r2SCAN meta-GGA run on Ba2TiMoO6 (P4/mmm) finished: formation energy = -3.02 eV/atom
r2SCAN meta-GGA run on Sr2ZnZrO5 (Ima2) finished: formation energy = -2.99 eV/atom